| Formula | Symmetry | System | Method | Remark | Result |
|---|---|---|---|---|---|
| reaction Al(EtCp)Cl2* → Al(EtCp)Cl* + Cl* on Al/Co-terminated CoAl(110) | - | - | harmonic transition-state theory on RPBE//rev-vdW-DF2 | - | 200 °C forward rate constant, log10(k/s⁻¹) 11.5; 300 °C forward rate constant, log10(k/s⁻¹) 11.7; 400 °C forward rate constant, log10(k/s⁻¹) 11.8; lg(k_rev/s⁻¹) at 300 °C, site-normalised, unit coverages 9.8; log10 of the reactive sticking coefficient at 300 °C 0.0 |
| Ag_6/θ-TaN(0001) with 1 ML NH occupying the next N sites | - | unreacted with the surface | r²SCAN+rVV10 | this method missed its lab check; a larger cell may hold a lower, longer shape; the program warned about an electronic state; the slab's magnetism may be an artefact; an idealized termination | energy of the heaped or upright form less the flat-lying form -0.05 eV |
| NiSi | Pnma | S trapped at a vacancy of Si | PBEsol on rescaled r²SCAN geometries | not checked against measurements | log₁₀ cv for 50% S trapping at 100 °C (cv in vacancies per host atom) -58.2; log₁₀ cv for 50% S trapping at 400 °C (cv in vacancies per host atom) -32.4; log₁₀ cv for 50% S trapping at 800 °C (cv in vacancies per host atom) -20.5 |
| Ge/Mo(110) surface alloy with 0.25 ML Ge in the top layer | - | - | RPBE | the added element's arrangement is assumed | WF 4.27 eV |
| amorphous In-Ga-Zn-O (In:Ga:Zn = 2:1:3) | - | Zn atom (bonded to 4 O; 3.19 Å from the defect) at interstitial H (charge +1; as a hydroxyl; nearest metals Zn at 2.3 Å, In at 2.3 Å, Zn at 2.4 Å, Ga at 2.7 Å and Zn at 3.0 Å) | r2SCAN | such values missed their lab check; a learned potential made the glass | ⁶⁷Zn NQCC (C_Q) 32.1 MHz; EFG tensor asymmetry 0.53 |
| amorphous Si3N4 with 4.3×10¹⁴ cm⁻² NH2 and 4.3×10¹⁴ cm⁻² NH | - | reaction [C5H7O2]* + Ru(dmpd)2 → dmpd* + [C5H7O2]Ru(dmpd) (Ru(dmpd)2 = bis(2,4-dimethylpentadienyl)ruthenium) at a full inhibitor layer of acetylacetone (enol) (bound by Hacac + NH2* → C5H7O2* + NH3; 3.4 per nm²), 1.16 nm² cell, gas at 10 Pa | transition-state theory on rev-vdW-DF2//r²SCAN+rVV10 | not checked against measurements; from a constrained structure, not a true saddle; its edge-sharing tetrahedra may be unusually reactive; one patch of a glass that a learned potential made; the final products' energy is unknown; the slab has a lower form; with estimated vibrations | log₁₀ of the net reaction rate per surface site (s⁻¹) at 150 °C, side reactions ignored -88.5; log₁₀ of the net reaction rate per surface site (s⁻¹) at 250 °C, side reactions ignored -72.0; log₁₀ of the net reaction rate per surface site (s⁻¹) at 350 °C, side reactions ignored -60.8 |
| Al2O3 (amorphous) on (11-20) ZnO | - | Zn atom (bonded to 4 O at 1.97 to 1.98 Å; 5.6 Å into the ZnO from the interface) in a stack | r²SCAN ΔSCF on HSE06 geometries | atoms' shifts narrowly missed their lab check; one small model of the interface | zinc 2p binding energy minus its average over the interior of the ZnO 0.00 eV |
| NH3 on hydroxylated α-cristobalite SiO2(101) with 4.9 Q3 silanols per nm² | - | coverage 0.61 per nm², intact | CCSD(T)-corrected RPA+rSE//r²SCAN+rVV10 | this method missed its lab check | electronic adsorption energy ΔE_ads, exothermic negative -0.65 eV |
| tetragonal (P42/nmc) Hf0.5Zr0.5O2 doped with 12.5 at.% Te (cation basis) | - | stress-free, one quasi-random Hf14Zr14Te4O64 cell | HSE06 on r²SCAN+rVV10 geometries | not checked against measurements; the tetragonal cell is distorted, and is tetragonal only on average | HOMO energy relative to the polar Pca2_1 phase, anion-aligned -0.33 eV; ΔEC relative to the polar Pca21 phase (aligned at the anions) -0.20 eV |
| amorphous In-Ga-Zn-O (In:Ga:Zn = 1:3:6) | - | Ga atom (neighbours O at 1.82, 1.84 and 1.86 Å; H at 1.67 Å; nearest metal Zn at 2.96 Å; 1.67 Å from the defect) at an O vacancy holding one H (charge -1; as H on metal; the missing O was bonded to 1 In, 1 Ga and 2 Zn; nearest metals Ga at 1.9 Å, Zn at 2.0 Å, Zn at 2.3 Å, In at 2.9 Å and Zn at 3.5 Å) | HSE06 on r²SCAN geometries | such values missed their lab check; a learned potential made the glass; it may ionize in a larger cell; metals trap two of the electrons, and in HSE06 such forms are almost never as stable as charge +1 | ⁷¹Ga quadrupolar coupling constant C_Q 24.5 MHz; EFG tensor asymmetry 0.10 |
| gas-phase reaction WF5(NHMe) → WF5 + NHMe | - | - | a collision-limit estimate on CCSD(T)//PBE0-D3(BJ) | not checked against measurements | log10 of the upper limit to the high-pressure-limit rate constant (s⁻¹) at 200 °C -15.9; log10 of the upper limit to the high-pressure-limit rate constant (s⁻¹) at 300 °C -9.7; log10 of the upper limit to the high-pressure-limit rate constant (s⁻¹) at 400 °C -5.3 |
| zinc-blende Ge0.5Si0.5 | - | substitutional beryllium impurity at the silicon site (Be_{Si}) | DD-RSH-CAM | a further charge may be stable | maximum stable charge state, q_max 0.00 e; lowest stable charge state q -2 e |
| InAs (space group F-43m) doped with 5.6×10²⁰ cm⁻³ Si occupying 3.12% of the In sublattice | - | periodic array of neutral dopants, at the undoped r2SCAN+rVV10 lattice, no spin-orbit coupling | r2SCAN | the same calculation in HSE06 missed its lab check | Burstein–Moss shift of the undoped host at the same electron concentration in the rigid-band approximation 1.426 eV; optical mass for the same number of electrons added to the frozen bands of the undoped host 0.237 mₑ; unscreened plasma energy of the undoped host in the rigid-band approximation at the same electron concentration 1.80 eV |
| the gas-phase reaction MoCp(CO)2(NO) → MoCp(CO)2 + NO | - | - | a collision-limit estimate on PBE0-D3(BJ) with Lindemann falloff | not checked against measurements; a ground state's spin is unsure | log10 of the upper-bound rate coefficient in s⁻¹ (300 °C, 100 Pa N2 buffer gas) -11.8 |
| dicobalt boride | I4/mcm | - | r²SCAN+rVV10//rev-vdW-DF2 | not checked against measurements | ΔHf(298 K), harmonic approximation -0.227 eV/atom |
| WCl on tetragonal WSi2(112) with Si termination | - | - | RPBE//rev-vdW-DF2 | the same calculation in rev-vdW-DF2 missed its lab check | formation energy relative to W(s), HCl(g) and H2(g) -0.97 eV |